Computed values

orthorhombic TiSiO$_4$ (010) surface (Cmmm), d$_{slab}$ = 12.5 Å by DFT (PBE) (remark: doubtful: it includes the strain energy of another functional's geometry) -> surface energy 0.79 J/m2
monoclinic YGaAl$_2$N$_4$ (010) surface (C2/m), d$_{slab}$ = 6.1 Å by r2SCAN meta-GGA -> mean distance to the nearest neighbour 1.901 Å, distance between the film's outermost nuclei 6.155 Å, shortest distance between two atoms 1.801 Å
monoclinic NaFeO$_2$ (C2/m) by SCAN -> largest spin moment on one atom 4.074 μB; vs observed: NaFeO2 (β, Pna21): ordered moment 4.2 μB (for Fe, 290 K)
alpha-Sr2VO4 (I4/mmm), (001) surface, 12.6 Å film by AM05 -> density of states within about 0.2 eV of the Fermi level 0.353 states/eV per atom, spin polarisation near the Fermi level 81.88 %, largest spin moment on one atom 0.663 μB
monoclinic BiSb$_3$Te$_6$ (Cm), neutral missing tellurium atom ($\mathrm{V_{Te}}$) (next to 2 Bi), 30-site supercell by PBE+rVV10L (remark: doubtful: the average over energy may be far from the value at the Fermi level itself, and can even change the other way) -> density of states within about 0.4 eV of the Fermi level 0.186 states/eV per atom
tetragonal K$_2$RbCl$_3$ (I4/mmm), sulfur substituting for chlorine ($\mathrm{S_{Cl}}$) (next to 2 K and 4 Rb), 1 in every 15 substituted by HSE06 hybrid DFT -> calculated widest gap near the Fermi level 3.170 eV, calculated gap between filled and empty levels 1.904 eV, net spin moment of the cell 1 μB, largest spin moment on one atom 0.791 μB
Ge2Si3C3Sn2 (P3m1), neutral C-on-Si antisite (site 3 of 3), 30-atom cell by DFT (PBE) -> density of states within about 0.4 eV of the Fermi level 0.095 states/eV per atom
CaInAs (R3m) by DFT (PBEsol) -> highest zone-centre vibration of the computed cell 214.6 cm⁻¹
InAlGa4As6 (P3m1) by PET-MAD-S 1.6+D3(BJ) (machine-learned potential) -> formation energy -0.43 eV/atom
TaNbO5 (Pm), N substituting for O (site 5 of 5), 1 in 20 by DFT (PBE) -> net spin moment of the cell 1.001 μB, largest spin moment on one atom 0.461 μB
hexagonal CrMo$_3$C$_2$N$_2$ (P$\bar{6}$m2) by DFT (PBE) -> density of states within about 0.2 eV of the Fermi level 0.363 states/eV per atom
trigonal ordered Ga$_{0.5}$In$_{0.5}$N (P3m1), lead substituting for indium ($\mathrm{Pb_{In}}$), 1 in every 9 substituted by AM05 (remark: doubtful: it includes the strain energy of another functional's geometry) -> substitution energy 2.23 eV
hexagonal RuBr$_3$ (P6$_3$/mcm), chlorine substituting for bromine ($\mathrm{Cl_{Br}}$), 1 in every 18 substituted by PET-MAD-S 1.6 (machine-learned potential) (remark: doubtful: it includes the strain energy of another functional's geometry) -> substitution energy -0.28 eV
monoclinic PtNi$_2$ (010) surface (P2$_1$/m), d$_{slab}$ = 5.3 Å by MEAM (force field) -> surface energy 1.95 J/m2
rhombohedral CoNi (R$\bar{3}$m) by DFT-LDA -> density of states within about 0.4 eV of the Fermi level 1.308 states/eV per atom, spin polarisation near the Fermi level -58.91 %, largest spin moment on one atom 1.544 μB; vs observed: CoNi (Fm-3m): ordered moment 1.8 μB (for Co, neutron diffraction)
tetragonal Ba$_2$AlTaO$_6$ (P4/mmm), neutral missing tantalum atom ($\mathrm{V_{Ta}}$), 40 atoms per supercell, pure elements as reference by DFT (PBE) -> formation energy 14.58 eV